Computed values

We ran r²SCAN on Na3Cd4VS8 in P-4, tetragonal and found that its density is 3.34 g/cm³, its energy above competing phases is 85 meV/atom and its cohesive energy is 3.18 eV/atom.
When MnGeSi2N5 in P-1, triclinic is calculated with r²SCAN, the calculated band gap is 2.0 eV.
When a (010) slab of germanium (Ge) in P21, monoclinic is calculated with r²SCAN, the surface energy is 0.8 J/m². When Ge (Fd-3m) is measured, the surface energy is 1.06 J/m² ({111} implied).
When Nb4MoAs4 in I4/m, tetragonal is calculated with GGA-PBEsol, the shear modulus is 75 GPa and the Young's modulus is 188 GPa.
When bismuth oxide (Bi2O3) in P63mc, hexagonal is calculated with HSE, the calculated least direct gap is 2.70 eV. Measurements on Bi2O3 (β, tetragonal, P-421c) find a band gap of 2.58 eV.
When CoIr in P-6m2, hexagonal is calculated with r²SCAN, the net moment is 1.3 μB per atom.
We ran r²SCAN on GaMoO2 in P21/m and found that its largest atomic moment is 0.54 μB, its magnetisation is 0.00 T, its size of the spin polarisation at Fermi level is 0.00 % and its lead of parallel spins over the best other order is -58 meV per magnetic atom.
When InZr3N5 in P-1 is calculated with r²SCAN, the density is 6.28 g/cm³, the energy above competing phases is 70 meV/atom and the cohesive energy is 6.18 eV/atom.